{"formula": "MoRu2Ni", "sg": "P4/mmm, No. 123", "case": "neutral nickel vacancy defect, 32-atom cell", "xc": "mBEEF", "electronic density of states near the Fermi level (within about 0.4 eV) [states/eV per atom]": 0.780}
{"formula": "Y7Ga3N2", "sg": "P2/m, No. 10", "case": "gallium-site tin (16-fold site), 1 in 6", "xc": "PBEsol", "electronic density of states near the Fermi level (within about 0.4 eV) [states/eV per atom]": 0.444}
{"formula": "Nb4VGe3", "sg": "I4/mcm, No. 140", "xc": "PBEsol", "electronic density of states near the Fermi level (within about 0.4 eV) [states/eV per atom]": 0.597, "Hill shear modulus [GPa]": 109.4, "VRH Young's modulus [GPa]": 276.9, "C11 [GPa]": 366.6, "C12 [GPa]": 137.8, "C13 [GPa]": 103.7}
{"formula": "Pd3B", "sg": "Pnma", "case": "Ag substituting for Pd (14-fold site), 4.17% Ag", "xc": "HSEsol", "electronic density of states near the Fermi level (within about 0.4 eV) [states/eV per atom]": 0.269}
{"formula": "Hf2FeIr2CuGa2", "sg": "P-4m2, No. 115", "case": "hafnium-site zirconium, 25% Zr", "xc": "PBEsol", "electronic density of states near the Fermi level (within about 0.4 eV) [states/eV per atom]": 0.472, "electron spin polarization in an energy window around EF [%]": 25.00}
{"formula": "ordered Sn0.375Si0.125Ge0.5", "sg": "Amm2, No. 38", "xc": "HSE06", "electronic density of states near the Fermi level (within about 0.4 eV) [states/eV per atom]": 0.044}
{"formula": "V2Pt2SSe7", "sg": "Pm, No. 6", "case": "selenium-site tellurium (site 2 of 7), 1 in 14", "xc": "r²SCAN+D3(BJ)", "remark": "doubtful: the average over energy may be far from the value at the Fermi level itself, and can even change the other way", "electronic density of states near the Fermi level (within about 0.4 eV) [states/eV per atom]": 0.271}
{"formula": "Y4Bi3", "sg": "I-43d", "case": "neutral Y interstitial, 28-atom cell", "xc": "r2SCAN", "electronic density of states near the Fermi level (within about 0.4 eV) [states/eV per atom]": 0.880}
{"formula": "ordered Mg4.5Cd0.5Au3", "sg": "P-6, No. 174", "case": "close pair", "xc": "HSE06", "electronic density of states near the Fermi level (within about 0.4 eV) [states/eV per atom]": 0.286}
{"formula": "Ca9Mg9Pd16Au2Si18", "sg": "P1", "case": "middle pair", "xc": "PBEsol", "electronic density of states near the Fermi level (within about 0.4 eV) [states/eV per atom]": 0.417}
{"formula": "Ba3AgSb2O9", "sg": "P-3m1, No. 164", "xc": "HSE06", "remark": "doubtful: a missing or small moment may come from starting with too little spin, or none", "electronic density of states near the Fermi level (within about 0.4 eV) [states/eV per atom]": 0.191}
{"formula": "Sr2Ag4ZnAl3", "sg": "P-4m2", "case": "neutral Sr vacancy, 40-atom cell", "xc": "LDA", "electronic density of states near the Fermi level (within about 0.4 eV) [states/eV per atom]": 0.541}
{"formula": "FeSi", "sg": "Pm-3m, No. 221", "xc": "optB88-vdW", "remark": "doubtful: the average over energy may be far from the value at the Fermi level itself, and can even change the other way", "electronic density of states near the Fermi level (within about 0.4 eV) [states/eV per atom]": 0.476}
{"formula": "Sr5MgZn2", "sg": "Fmmm, No. 69", "case": "neutral antisite magnesium on the zinc sublattice, 32-atom cell", "xc": "rMS-RPBEl", "electronic density of states near the Fermi level (within about 0.4 eV) [states/eV per atom]": 1.086}
{"formula": "CaLa2Te3", "sg": "P-3m1, No. 164", "xc": "r²SCAN+SOC", "electronic density of states near the Fermi level (within about 0.4 eV) [states/eV per atom]": 0.470}
{"formula": "La3AlO", "sg": "Cmcm, No. 63", "case": "lanthanum-site yttrium (15-fold site), 1 in 18", "xc": "PBEsol", "electronic density of states near the Fermi level (within about 0.4 eV) [states/eV per atom]": 0.846}